formula, space group, method, modulus of rigidity [GPa], E-modulus [GPa]
Al₂K₂Sb₂O₇, P3̄m1, r2SCAN, 27, 68